Calculated properties

RuO2 in P42/mnm, (110) surface, 12.6 Å film by HSEsol -> density of states N(E) averaged over approximately EF ± 0.2 eV 0.413 states/eV per atom
Hf3Zr2C2N3 in I4mm, (110) surface, 4.6 Å film by r²SCAN+SOC -> density of states N(E) averaged over approximately EF ± 0.2 eV 0.398 states/eV per atom
tetragonal NbRu2RhAl2 in P4mm, (110) surface plane, t_film = 4.3 Å by r²SCAN+SOC -> density of states N(E) averaged over approximately EF ± 0.2 eV 0.817 states/eV per atom
Hf2CSn in R3m, (11-20) surface, 4.9 Å film by DFT (PBEsol) -> density of states N(E) averaged over approximately EF ± 0.2 eV 0.731 states/eV per atom